{"formula": "gas-phase ion-pair formation e⁻ + Si(NEt2)(OMe)2 → Si(OMe)2⁺ + NEt2⁻ + e⁻", "xc": "ωB97M-V//ωB97X-D3(BJ)", "remark": "not checked against measurements", "thermochemical threshold at 0 K [eV]": 9.67}
{"formula": "the gas-phase dissociative electron attachment e⁻ + MoO2I → MoO2⁻ + I", "xc": "PBE0-D3(BJ)//ωB97X-D3(BJ)", "remark": "not checked against measurements", "thermochemical threshold at 0 K [eV]": 1.15}
{"formula": "the gas-phase dissociative electron attachment e⁻ + PH(iPr) → P(iPr)⁻ + H", "xc": "PBE0-D3(BJ)//ωB97X-D3(BJ)", "remark": "not checked against measurements", "thermochemical threshold at 0 K [eV]": 2.43}
{"formula": "the gas-phase dissociative electron attachment e⁻ + CF2=CFCH=CH2 → C2F3 + C2H3⁻", "case": "parent molecule: 1,1,2-trifluoro-1,3-butadiene", "xc": "PBE0-D3(BJ)//ωB97X-D3(BJ)", "remark": "not checked against measurements", "thermochemical threshold at 0 K [eV]": 4.74}
{"formula": "dissociative electron attachment to gas-phase RuCl(NH2) forming NH2⁻ and RuCl", "xc": "CCSD(T)//ωB97X-D3(BJ)", "remark": "not checked against measurements", "thermochemical threshold at 0 K [eV]": 2.47}
{"formula": "gas-phase electron-impact dissociative ionization CClBr2I + e⁻ → Cl⁺ + CBr2I + 2e⁻", "xc": "PBE0-D3(BJ)//ωB97X-D3(BJ)", "thermochemical threshold at 0 K [eV]": 15.75}
{"formula": "gas-phase dissociative electron attachment e⁻ + GeH3Et → GeH3 + C2H5⁻", "xc": "r²SCAN-D4//ωB97X-D3(BJ)", "remark": "not checked against measurements", "thermochemical threshold at 0 K [eV]": 3.32}
{"formula": "gas-phase dissociative electron attachment e⁻ + VCl3(NHMe) → VCl2(NHMe) + Cl⁻", "xc": "B2GP-PLYP-D3(BJ)//ωB97X-D3(BJ)", "remark": "not checked against measurements; spin-contaminated", "thermochemical threshold at 0 K [eV]": -0.51}
{"formula": "gas-phase dissociative ionization e⁻ + Mo(NtBu)(NMe2)2 → Mo(NMe2)2⁺ + NtBu + 2 e⁻", "xc": "ωB97M-V//ωB97X-D3(BJ)", "remark": "not checked against measurements; a ground state's spin is unsure", "thermochemical threshold at 0 K [eV]": 10.45}
{"formula": "Cl⁻ production by DEA to gas-phase SiFClBrI with SiFBrI as the neutral fragment", "xc": "CCSD(T)//ωB97X-D3(BJ)", "remark": "not checked against measurements", "thermochemical threshold at 0 K [eV]": 1.09}
{"formula": "reaction Sc(OH)2(g) + e⁻ → Sc(OH)⁺(g) + OH(g) + 2e⁻", "xc": "PBE0-D3(BJ)//ωB97X-D3(BJ)", "remark": "not checked against measurements", "thermochemical threshold at 0 K [eV]": 11.24}
{"formula": "gas-phase dissociative ionization e⁻ + GeHEt2 → GeEt2 + H⁺ + 2 e⁻", "xc": "CCSD(T)//ωB97X-D3(BJ)", "remark": "not checked against measurements", "thermochemical threshold at 0 K [eV]": 15.93}